Simulation summary

HSE06 gives monoclinic Ca₂SiSe₄ (P2₁/m, No. 11) a calculated E_g of 2.78 eV.
r2SCAN predicts that tetragonal YCu₂Zn₄ (I4/mmm, No. 139) has an average Bader volume of Y of 15.1 Å^3, an average Bader volume of Cu of 14.2 Å^3 and an average Bader volume of Zn of 15.6 Å^3.
r2SCAN predicts that tetragonal InGe₂TaO₈ (I4̄m2, No. 119) has a ΔE_hull of 92 meV/atom, a cohesive energy of 5.54 eV per atom, a density of 6.91 g/cc and an E_form (SOC) of -2.130 eV per atom.
r2SCAN predicts that hexagonal Sc₃Ti₄ (P6₃/m, No. 176) (remark: metallic, and in good metals electrons carry most of the heat) has a ratio of bulk to shear moduli (K/G) of 2.08, a longitudinal speed of sound of 5.67 km s⁻¹, a transverse elastic wave velocity v_t of 3.07 km s⁻¹, an average elastic wave velocity v_m of 3.42 km s⁻¹, a Debye characteristic temperature of 374 K and a theoretical minimum κ_L of 0.88 W/(m·K).
r2SCAN gives orthorhombic LaPd₂Ga₅ (Immm, No. 71) an average Bader volume of La of 22.9 Å^3, an average Bader volume of Pd of 20.6 Å^3 and an average Bader volume of Ga of 16.7 Å^3.
r2SCAN+U+rVV10 gives triclinic C₁₄H₃₀CoN₂O₁₆ (P1̄, No. 2) a first-order pressure coefficient of the electronic gap of -163 meV/GPa, a calculated volume deformation potential of the band gap a_V of 4.65 eV, a calculated logarithmic volume derivative of the minimum direct bandgap of 4.62 eV and a bulk modulus under hydrostatic loading of 28.5 GPa.
r2SCAN gives orthorhombic BaMg₂Zn₆ (Immm, No. 71) a smallest zinc–zinc separation d_min of 2.47 Å, a Mg–Zn nearest-neighbor distance of 2.80 Å and a Ba–Zn nearest-neighbor distance of 3.38 Å.
r2SCAN+rVV10 gives monoclinic Ga₂TeSeS (Cc, No. 9) an incompressibility of 35 GPa.